Computed values

Compound & Case & Method & Remark & Cation layer 1–2 spacing (surface layer = 1, avg. of both sides) [Å] & Cation layer 2–3 spacing (surface layer = 1, avg. of both sides) [Å] & Cation layer 3–4 spacing (surface layer = 1, avg. of both sides) [Å] \\
\hline
a free-standing (100) film of 6 cation layers cut from antipolar orthorhombic (Pbca) Hf0.5Zr0.5O2 & indexed on a 10.0 × 5.2 × 5.1 Å cell, Hf and Zr in alternate planes, with 1 HF taken up on each face per 27 Å² cell & r2SCAN+rVV10 & not checked against measurements & 2.307 & 2.700 & 2.310 \\